| crystal | symmetry | case | method | remark | result |
|---|---|---|---|---|---|
| Cd$_4$ZnHgTe$_6$ | Pm, No. 6 | uniaxial strain ε = +0.75% along [010] | PET-OMat-S (machine-learned potential) | - | strain-induced change in total energy 0.244 meV/atom; uniaxial stress (tension positive) 0.290 GPa |
| InAlO$_3$ | R3m, No. 160 | ε$_{biax}$ = -1.5% in the (10-10) plane | PBE | - | strain-induced change in total energy 4.978 meV/atom; ⟨σ$_∥$⟩ (tension positive) -4.539 GPa |
| SmSbTe | P4/nmm | +3% biaxial strain in the (110) plane, other dimensions held | MACE-MPA-0 (machine-learned potential) | - | strain-induced change in total energy 22.02 meV/atom; ⟨σ$_∥$⟩ (tension positive) 3.714 GPa |
| Ba$_2$SrTi$_3$O$_9$ | Pmm2, No. 25 | +2% [010] uniaxial strain, lateral dimensions fixed | r2SCAN | - | strain-induced change in total energy 4.546 meV/atom; uniaxial stress (tension positive) 5.579 GPa |
| Zn$_4$SSe$_2$Te | Pmm2, No. 25 | uniaxial strain ε = +1% along [100] | MACE-MPA-0 (machine-learned potential) | - | strain-induced change in total energy 0.495 meV/atom; uniaxial stress (tension positive) 0.641 GPa |
| IrPdGeSi | Pm, No. 6 | +2.4% biaxial (100) strain at constant perpendicular cell length | LDA | doubtful | strain-induced change in total energy 20.30 meV/atom |
| GaAlNAs | P3m1 | -1% biaxial strain in the (0001) plane | PET-MAD-S 1.6 (machine-learned potential) | - | strain-induced change in total energy 1.981 meV/atom; ⟨σ$_∥$⟩ (tension positive) -1.889 GPa |
| SrZrSi2 | Amm2 | +0.5% biaxial strain in the (001) plane | PBE | doubtful: it includes the strain energy of another functional's geometry | strain-induced change in total energy -0.996 meV/atom |
| Cs2PNO6 | Pm | -1% biaxial strain in the (100) plane | PBEsol | - | strain-induced change in total energy 0.213 meV/atom; ⟨σ$_∥$⟩ (tension positive) -0.110 GPa |
| MnVC$_2$ | P-6m2, No. 187 | uniaxial strain ε = -1% along [0001] | MACE-MPA-0 (machine-learned potential) | - | strain-induced change in total energy 1.098 meV/atom; uniaxial stress (tension positive) -4.042 GPa |
| CeHf3Si4 | Pm | +1% uniaxial strain along [100] | SevenNet-l3i5 (machine-learned potential) | - | strain-induced change in total energy 1.018 meV/atom; uniaxial stress (tension positive) 1.759 GPa |
| Sn$_3$Ge$_3$Si$_2$ | P3m1, No. 156 | ε$_{biax}$ = +0.5% in the (11-20) plane | SevenNet-0 (machine-learned potential) | - | strain-induced change in total energy 0.290 meV/atom; ⟨σ$_∥$⟩ (tension positive) 0.339 GPa |